Within r²SCAN, orthorhombic CsNpO6Pb (Imma) is found to have a number of 5p electrons per cesium atom in filled states of 6.0, a VBM-referenced center of mass of the occupied Cs 5p partial DOS of -6.51 eV, a number of 6s electrons per lead atom in filled states of 1.0, a VBM-referenced center of mass of the occupied Pb 6s partial DOS of -6.83 eV, a number of 6p electrons per lead atom in filled states of 0.8 and a VBM-referenced center of mass of the occupied Pb 6p partial DOS of -3.43 eV. tetragonal N4SrWZn2 (I-42m) was studied in r²SCAN, where its average net Bader charge per Sr atom equals 1.53 e, its average net Bader charge per Zn atom equals 1.11 e, its average net Bader charge per W atom equals 2.45 e and its average net Bader charge per N atom equals -1.55 e. LiMnP (P4/nmm) was studied in r²SCAN, where its average net Bader charge per Li atom equals 0.89 e, its average net Bader charge per Mn atom equals 0.72 e and its average net Bader charge per P atom equals -1.60 e. Within r²SCAN, MgPtAuZn (I-4m2) is found to have a cell volume per atom of 15.5 Å³ per atom. ZrCo3As2 (C2/m) was studied in r²SCAN, where its average net Bader charge per Zr atom equals 1.69 e, its average net Bader charge per Co atom equals -0.09 e and its average net Bader charge per As atom equals -0.72 e. Within r²SCAN, orthorhombic MgPdSc (Cmcm) is found to have a modulus of rigidity of 32.1 GPa, a Young modulus of 85.9 GPa, a Poisson's ratio of 0.34, a D_calc of 5.13 g/cc, a bulk modulus (K) of 87.0 GPa and a universal anisotropy index (5G_V/GR + KV/KR − 6) of 0.41. tetragonal B2TeZr5 (I4/mcm) was studied in r²SCAN, where its formation energy equals -0.59 eV atom⁻¹. Within r²SCAN, tetragonal Al2Fe2HfIr2Ti (P-4m2) is found to have an average net Bader charge per Hf atom of 1.64 e, an average net Bader charge per Ti atom of 1.51 e, an average net Bader charge per Fe atom of -0.63 e, an average net Bader charge per Ir atom of -2.90 e and an average net Bader charge per Al atom of 1.96 e.